Computed values

DFT (r2SCAN) gives a substitutional Ba impurity at the Rb site in RbKCd2As2 [P4mm, tetragonal] (1 in 4) a unit cell dimension a of 4.696 Å, a c lattice constant of 7.861 Å, an average distance from the impurity site to the 9 nearest atoms of 3.493 Å and a change in cell volume per atom of 0.356 %.

hybrid DFT (HSE06) predicts that a (101) slab of Pt4Au (about 10 Å thick ({531} on the underlying cubic axes)) has a calculated E_gap of 0.00 eV.

hybrid DFT (HSE06) gives the (11-20) surface plane of BaSrNCl [R3m, rhombohedral] (7.9 Å film) a calculated E_gap of 1.59 eV.

DFT (r2SCAN) predicts that Cd5STe4 [I4/m, tetragonal] has a calculated density of 6.847 g/cm3, a mean distance to the closest neighbouring atom of 2.843 Å, a unit cell dimension a of 9.471 Å, a c lattice constant of 5.973 Å and an average distance from Te to its 6 nearest neighbors of 3.045 Å.

PBEsol+DMFT gives Cd substituting for Bi in MnBi2S4 [I41/amd] (1 in 8) a largest lasting magnetic moment of any d shell in the paramagnetic regime of 4.590 μ_B and a largest instantaneous d-shell moment m_inst of 4.639 μ_B.

r2SCAN+rVV10 predicts that a neutral Pt monovacancy (site 3 of 4) in Zr2MnPt9 [P4/mmm, tetragonal] (24-atom cell, from the pure elements) (remark: doubtful: it includes the strain energy of another functional's geometry) has a formation enthalpy of 2.43 eV.

r2SCAN+D3(BJ) gives Sc substituting for Te in a sheet of Te2As2Se (1 in 24) a net spin magnetic moment per cell of 1 μ_B and a maximum local spin moment of 0.224 μ_B.

PET-OMAD-S (machine-learned potential) gives Zn3SnSe4 [I-42m, tetragonal] (remark: doubtful: the cell is unstable against strain in DFT) a bulk modulus B of 53 GPa.

DFT (PBEsol) predicts that the (10-10) surface plane of Ba2Ag3In6 [P-62m, hexagonal] (22.3 Å film) has an electron work function of 3.10 eV.

SevenNet-l3i5 (machine-learned potential) predicts that BaCa3Rh8In4 [R-3m, rhombohedral] has a ΔHf of -0.33 eV atom⁻¹.

MACE-MPA-0 (machine-learned potential) predicts that LaMnTiGe2 [I-4m2] has a bulk modulus B of 85 GPa.

DFT (r2SCAN) predicts that the (11-20) surface of Be6NiZn [R-3m] (5.5 Å film) has a mean distance to the closest neighbouring atom of 2.208 Å, a slab thickness between the outermost nuclei of 4.405 Å and a smallest interatomic separation of 2.153 Å.

vdW-DF gives a substitutional Re impurity at the Si site (site 1 of 2) in α-Si3N4 (1 in 12) (remark: doubtful: it includes the strain energy of another functional's geometry) a ΔE_sub of 5.03 eV.

MACE-MPA-0 (machine-learned potential) predicts that Zn6SiGe2O12 [P1, triclinic] has an atomic volume of 13.6 Å³/atom.

N12-SX predicts that K2TlCl3 [Immm, orthorhombic] has an atomic volume of 32.4 Å³/atom.

GFN1-xTB (tight binding) predicts that a substitutional P impurity at the S site (site 3 of 3) in TaMo3S6Se2 [P-6m2, hexagonal] (1 in 18) (remark: doubtful: it relaxed to a cell whose proportions differ from the given one's by over 8%) has a DOS within ~0.4 eV of EF of 0.460 states/eV per atom.